{"formula": "Zn(N3)2", "sg": "P21/c", "xc": "r2SCAN+rVV10", "density [g/cm³]": 2.66, "energy above competing phases [meV/atom]": 405, "cohesive energy [eV/atom]": 4.00}
{"formula": "MgNi4O8", "sg": "R-3m", "case": "gap: own, wavelength: 589, thickness: 500", "xc": "r2SCAN+U with independent particles and r2SCAN+U's gap", "absorption coefficient at 589 nm [per μm]": 8.98, "limiting solar efficiency of a film 500 nm thick [%]": 14.1, "electronic permittivity by independent particles": 8.27}
{"formula": "AgZnInSe3", "sg": "C222_1", "case": "start: r²SCAN, carriers: holes", "xc": "G0W0@r2SCAN, with spin-orbit coupling where it matters, at 300 K", "density-of-states mass of the holes by G0W0 [mₑ]": 0.53}
{"formula": "CaCu2In", "sg": "Pmma", "xc": "DFT-r2SCAN", "shear modulus [GPa]": 33, "Young's modulus [GPa]": 86}
{"formula": "KSbB2O6", "sg": "Cc", "xc": "DFT-HSE06", "formation energy [eV per atom]": -2.10}
{"formula": "Bi2Te2Se", "sg": "R-3m", "xc": "Boltzmann equation in r2SCAN+rVV10", "remark": "relaxed again to a volume 8% larger than its try's", "share of the lattice thermal conductivity that is tunnelling between modes at 300 K by the Boltzmann equation in r2SCAN [%]": 5.80, "ratio of the best direction's lattice thermal conductivity to the worst's at 300 K by the Boltzmann equation in r2SCAN": 3.29, "lattice thermal conductivity in its worst direction at 300 K by the Boltzmann equation in r2SCAN [W/(m K)]": 0.74, "mean width of the phonons, as a share of their frequency, at 300 K by the Boltzmann equation in r2SCAN [%]": 2.99, "mean lattice thermal conductivity in r2SCAN with dispersion forces at 300 K [W/(m K)]": 1.88, "experiment": "thermal conductivity 1.3 W/(m K) (300 K, lattice part, n-type)"}
{"formula": "ordered Hg0.5Zn0.5O", "sg": "R-3m", "xc": "Boltzmann equation in the hybrid HSE06", "share of the lattice thermal conductivity that is tunnelling between modes at 300 K by the Boltzmann equation in HSE06 [%]": 3.15, "ratio of the best direction's lattice thermal conductivity to the worst's at 300 K by the Boltzmann equation in HSE06": 2.12, "lattice thermal conductivity in its worst direction at 300 K by the Boltzmann equation in HSE06 [W/(m K)]": 5.06, "mean width of the phonons, as a share of their frequency, at 300 K by the Boltzmann equation in HSE06 [%]": 4.70, "mean lattice thermal conductivity in HSE06 at 300 K [W/(m K)]": 6.95}
{"formula": "tsumoite (BiTe)", "xc": "optB86b-vdW", "magnetic moment [μB per atom]": 0.00}